Calculated properties

Calculations on SiCl4 adsorbed on the clean m-ZrO2(-111) surface (molecular adsorbate, areal density 0.75 nm⁻²) with r²SCAN+rVV10 (remark: at best metastable, as a reacted form is lower in r2SCAN+rVV10) yield a length of the shortest adsorbate-to-surface Cl-Zr bond of 2.68 Å, a length of the shortest adsorbate-to-surface Si-O bond of 1.68 Å and a largest change in silicon-chlorine bond length on adsorption of 0.185 Å.